DFT results

| Crystal | Space group | Theory | Result |
|---|---|---|---|
| monoclinic Ca5Ni2 | C2/c, No. 15 | DFT (r2SCAN) | unscreened plasma frequency 2.54 eV; Fermi-surface rms average of v_F 3.45 ×10⁵ m/s; ρ_0λ product 28.0 ×10⁻¹⁶ Ω m²; ħω_p,min 2.18 eV; plasma frequency along the direction where it is highest 2.84 eV; figure of merit ρλ along the optimal transport axis 23.7 ×10⁻¹⁶ Ω m² |
| tetragonal MgRuSi4 | I4/mcm, No. 140 | DFT (r2SCAN) | unscreened plasma frequency 3.29 eV; Fermi-surface rms average of v_F 7.30 ×10⁵ m/s; ρ_0λ product 35.2 ×10⁻¹⁶ Ω m²; ħω_p,min 1.50 eV; plasma frequency along the direction where it is highest 5.29 eV; figure of merit ρλ along the optimal transport axis 14.8 ×10⁻¹⁶ Ω m² |
| orthorhombic Ti3Nb2Zn3 | Immm, No. 71 | DFT (r2SCAN) | unscreened plasma frequency 3.13 eV; Fermi-surface rms average of v_F 2.97 ×10⁵ m/s; ρ_0λ product 15.8 ×10⁻¹⁶ Ω m²; ħω_p,min 1.88 eV; plasma frequency along the direction where it is highest 4.24 eV; figure of merit ρλ along the optimal transport axis 8.83 ×10⁻¹⁶ Ω m² |
| rhombohedral Sr2Rh5Zn12 | R-3m, No. 166 | DFT (r2SCAN) | unscreened plasma frequency 2.55 eV; Fermi-surface rms average of v_F 2.45 ×10⁵ m/s; ρ_0λ product 20.5 ×10⁻¹⁶ Ω m²; ħω_p,min 2.46 eV; plasma frequency along the direction where it is highest 2.74 eV; figure of merit ρλ along the optimal transport axis 17.5 ×10⁻¹⁶ Ω m² |
| tetragonal Y2Pd2Sn | P4/mbm, No. 127 | DFT (r2SCAN) | unscreened plasma frequency 4.18 eV; Fermi-surface rms average of v_F 5.46 ×10⁵ m/s; ρ_0λ product 16.6 ×10⁻¹⁶ Ω m²; ħω_p,min 3.44 eV; plasma frequency along the direction where it is highest 5.37 eV; figure of merit ρλ along the optimal transport axis 11.3 ×10⁻¹⁶ Ω m² |
| Y6CoGa2 | P-62m | DFT (r2SCAN) | unscreened plasma frequency 2.52 eV; Fermi-surface rms average of v_F 2.68 ×10⁵ m/s; ρ_0λ product 24.7 ×10⁻¹⁶ Ω m²; ħω_p,min 1.35 eV; plasma frequency along the direction where it is highest 3.93 eV; figure of merit ρλ along the optimal transport axis 11.5 ×10⁻¹⁶ Ω m² |
| NbPd6Au2 | P42/mnm | DFT (r2SCAN) | unscreened plasma frequency 3.88 eV; Fermi-surface rms average of v_F 4.51 ×10⁵ m/s; ρ_0λ product 16.0 ×10⁻¹⁶ Ω m²; ħω_p,min 3.80 eV; plasma frequency along the direction where it is highest 3.92 eV; figure of merit ρλ along the optimal transport axis 15.8 ×10⁻¹⁶ Ω m² |
| orthorhombic Pd2HfGa | Pmmn, No. 59 | DFT (r2SCAN) | unscreened plasma frequency 3.48 eV; Fermi-surface rms average of v_F 3.56 ×10⁵ m/s; ρ_0λ product 16.0 ×10⁻¹⁶ Ω m²; ħω_p,min 3.25 eV; plasma frequency along the direction where it is highest 3.63 eV; figure of merit ρλ along the optimal transport axis 14.4 ×10⁻¹⁶ Ω m² |
| Hf2Zr4In3C3 | C2/c | DFT (r2SCAN) | unscreened plasma frequency 3.72 eV; Fermi-surface rms average of v_F 6.20 ×10⁵ m/s; ρ_0λ product 22.9 ×10⁻¹⁶ Ω m²; ħω_p,min 1.76 eV; plasma frequency along the direction where it is highest 4.38 eV; figure of merit ρλ along the optimal transport axis 16.9 ×10⁻¹⁶ Ω m² |
| monoclinic La3Co2Cu4 | C2/m, No. 12 | DFT (r2SCAN) | unscreened plasma frequency 2.16 eV; Fermi-surface rms average of v_F 2.25 ×10⁵ m/s; ρ_0λ product 26.4 ×10⁻¹⁶ Ω m²; ħω_p,min 1.70 eV; plasma frequency along the direction where it is highest 2.55 eV; figure of merit ρλ along the optimal transport axis 19.4 ×10⁻¹⁶ Ω m² |
| monoclinic Mn6Ga5 | C2/m, No. 12 | DFT (r2SCAN) | unscreened plasma frequency 1.48 eV; Fermi-surface rms average of v_F 1.52 ×10⁵ m/s; ρ_0λ product 37.3 ×10⁻¹⁶ Ω m²; ħω_p,min 1.43 eV; plasma frequency along the direction where it is highest 1.53 eV; figure of merit ρλ along the optimal transport axis 35.4 ×10⁻¹⁶ Ω m² |
| tetragonal CaCu8Zn4 | I4/mmm, No. 139 | DFT (r2SCAN) | unscreened plasma frequency 6.15 eV; Fermi-surface rms average of v_F 7.82 ×10⁵ m/s; ρ_0λ product 10.7 ×10⁻¹⁶ Ω m²; ħω_p,min 5.77 eV; plasma frequency along the direction where it is highest 6.33 eV; figure of merit ρλ along the optimal transport axis 10.3 ×10⁻¹⁶ Ω m² |
| cubic europium(II) titanate | Pm-3m, No. 221 | DFT (r2SCAN) | unscreened plasma frequency 0.74 eV; Fermi-surface rms average of v_F 1.16 ×10⁵ m/s; ρ_0λ product 163 ×10⁻¹⁶ Ω m² |
| KAg2MoBr8 | P-1 | r2SCAN+U+rVV10 | unscreened plasma frequency 1.12 eV; Fermi-surface rms average of v_F 1.77 ×10⁵ m/s; ρ_0λ product 74.4 ×10⁻¹⁶ Ω m²; ħω_p,min 0.77 eV; plasma frequency along the direction where it is highest 1.57 eV; figure of merit ρλ along the optimal transport axis 40.6 ×10⁻¹⁶ Ω m² |
| hexagonal Mg4Ag5 | P63/mcm, No. 193 | DFT (r2SCAN) | unscreened plasma frequency 6.14 eV; Fermi-surface rms average of v_F 9.44 ×10⁵ m/s; ρ_0λ product 13.4 ×10⁻¹⁶ Ω m²; ħω_p,min 6.10 eV; plasma frequency along the direction where it is highest 6.21 eV; figure of merit ρλ along the optimal transport axis 12.5 ×10⁻¹⁶ Ω m² |
| In7Ga2 | P-31m | DFT (r2SCAN) | unscreened plasma frequency 8.55 eV; Fermi-surface rms average of v_F 13.7 ×10⁵ m/s; ρ_0λ product 9.58 ×10⁻¹⁶ Ω m²; ħω_p,min 8.51 eV; plasma frequency along the direction where it is highest 8.63 eV; figure of merit ρλ along the optimal transport axis 9.56 ×10⁻¹⁶ Ω m² |
| tetragonal La3Cu4Sb4O2 | I4/mmm, No. 139 | DFT (r2SCAN) | unscreened plasma frequency 2.78 eV; Fermi-surface rms average of v_F 4.96 ×10⁵ m/s; ρ_0λ product 34.6 ×10⁻¹⁶ Ω m²; ħω_p,min 0.63 eV; plasma frequency along the direction where it is highest 3.38 eV; figure of merit ρλ along the optimal transport axis 23.8 ×10⁻¹⁶ Ω m² |
| rhombohedral Cr3Co2Ga2 | R3m, No. 160 | DFT (r2SCAN) | unscreened plasma frequency 2.05 eV; Fermi-surface rms average of v_F 2.34 ×10⁵ m/s; ρ_0λ product 30.7 ×10⁻¹⁶ Ω m²; ħω_p,min 0.38 eV; plasma frequency along the direction where it is highest 2.50 eV; figure of merit ρλ along the optimal transport axis 20.7 ×10⁻¹⁶ Ω m² |
| Sr5AgGa2 | I4/mcm | DFT (r2SCAN) | unscreened plasma frequency 1.93 eV; Fermi-surface rms average of v_F 2.86 ×10⁵ m/s; ρ_0λ product 41.2 ×10⁻¹⁶ Ω m²; ħω_p,min 1.87 eV; plasma frequency along the direction where it is highest 1.95 eV; figure of merit ρλ along the optimal transport axis 40.5 ×10⁻¹⁶ Ω m² |
| PuAlSiH | P-6m2 | DFT (r2SCAN) | unscreened plasma frequency 0.57 eV; Fermi-surface rms average of v_F 2.02 ×10⁵ m/s; ρ_0λ product 317 ×10⁻¹⁶ Ω m²; ħω_p,min 0.48 eV; plasma frequency along the direction where it is highest 0.61 eV; figure of merit ρλ along the optimal transport axis 300 ×10⁻¹⁶ Ω m² |
| TbAgPb | P63mc | DFT (r2SCAN) | unscreened plasma frequency 1.88 eV; Fermi-surface rms average of v_F 5.20 ×10⁵ m/s; ρ_0λ product 80.8 ×10⁻¹⁶ Ω m²; ħω_p,min 1.32 eV; plasma frequency along the direction where it is highest 2.11 eV; figure of merit ρλ along the optimal transport axis 67.2 ×10⁻¹⁶ Ω m² |
| La2Mg4NiPt | Amm2 | DFT (r2SCAN) | unscreened plasma frequency 3.07 eV; Fermi-surface rms average of v_F 3.78 ×10⁵ m/s; ρ_0λ product 21.9 ×10⁻¹⁶ Ω m²; ħω_p,min 2.02 eV; plasma frequency along the direction where it is highest 4.08 eV; figure of merit ρλ along the optimal transport axis 13.7 ×10⁻¹⁶ Ω m² |
| tetragonal Rh4Zn2InSn | P4/mmm, No. 123 | DFT (r2SCAN) | unscreened plasma frequency 4.79 eV; Fermi-surface rms average of v_F 9.11 ×10⁵ m/s; ρ_0λ product 21.4 ×10⁻¹⁶ Ω m²; ħω_p,min 4.78 eV; plasma frequency along the direction where it is highest 4.82 eV; figure of merit ρλ along the optimal transport axis 21.1 ×10⁻¹⁶ Ω m² |
| monoclinic Pd3PtCu | P21/m, No. 11 | DFT (r2SCAN) | unscreened plasma frequency 3.69 eV; Fermi-surface rms average of v_F 2.71 ×10⁵ m/s; ρ_0λ product 12.9 ×10⁻¹⁶ Ω m²; ħω_p,min 3.29 eV; plasma frequency along the direction where it is highest 4.13 eV; figure of merit ρλ along the optimal transport axis 9.76 ×10⁻¹⁶ Ω m² |
| rhombohedral Y3Cu2Ga7 | R-3m, No. 166 | DFT (r2SCAN) | unscreened plasma frequency 4.13 eV; Fermi-surface rms average of v_F 6.37 ×10⁵ m/s; ρ_0λ product 19.7 ×10⁻¹⁶ Ω m²; ħω_p,min 3.78 eV; plasma frequency along the direction where it is highest 4.29 eV; figure of merit ρλ along the optimal transport axis 18.3 ×10⁻¹⁶ Ω m² |
| NaCl-type zirconium monoarsenide | - | DFT (r2SCAN) | unscreened plasma frequency 6.12 eV; Fermi-surface rms average of v_F 7.54 ×10⁵ m/s; ρ_0λ product 10.2 ×10⁻¹⁶ Ω m² |
| cubic V6CoGa | Pm-3, No. 200 | DFT (r2SCAN) | unscreened plasma frequency 3.07 eV; Fermi-surface rms average of v_F 1.94 ×10⁵ m/s; ρ_0λ product 11.4 ×10⁻¹⁶ Ω m² |
| Ti4MoNi3 | Pmmm | DFT (r2SCAN) | unscreened plasma frequency 3.31 eV; Fermi-surface rms average of v_F 2.45 ×10⁵ m/s; ρ_0λ product 12.5 ×10⁻¹⁶ Ω m²; ħω_p,min 2.74 eV; plasma frequency along the direction where it is highest 3.69 eV; figure of merit ρλ along the optimal transport axis 10.4 ×10⁻¹⁶ Ω m² |
| monoclinic Ca2YScTe4 | P2/m, No. 10 | r2SCAN+rVV10 | unscreened plasma frequency 3.53 eV; Fermi-surface rms average of v_F 5.32 ×10⁵ m/s; ρ_0λ product 22.0 ×10⁻¹⁶ Ω m²; ħω_p,min 2.81 eV; plasma frequency along the direction where it is highest 3.93 eV; figure of merit ρλ along the optimal transport axis 18.3 ×10⁻¹⁶ Ω m² |
| tetragonal FePt5P | P4/mmm, No. 123 | DFT (r2SCAN) | unscreened plasma frequency 2.14 eV; Fermi-surface rms average of v_F 3.11 ×10⁵ m/s; ρ_0λ product 39.8 ×10⁻¹⁶ Ω m²; ħω_p,min 2.07 eV; plasma frequency along the direction where it is highest 2.28 eV; figure of merit ρλ along the optimal transport axis 38.7 ×10⁻¹⁶ Ω m² |
| triclinic Ca4Mn3SbO12 | P-1, No. 2 | r2SCAN+U | unscreened plasma frequency 1.95 eV; Fermi-surface rms average of v_F 4.26 ×10⁵ m/s; ρ_0λ product 57.9 ×10⁻¹⁶ Ω m²; ħω_p,min 1.80 eV; plasma frequency along the direction where it is highest 2.14 eV; figure of merit ρλ along the optimal transport axis 49.9 ×10⁻¹⁶ Ω m² |
| hexagonal VCoGa | P-62m, No. 189 | DFT (r2SCAN) | unscreened plasma frequency 1.56 eV; Fermi-surface rms average of v_F 1.82 ×10⁵ m/s; ρ_0λ product 42.9 ×10⁻¹⁶ Ω m²; ħω_p,min 1.37 eV; plasma frequency along the direction where it is highest 1.65 eV; figure of merit ρλ along the optimal transport axis 42.0 ×10⁻¹⁶ Ω m² |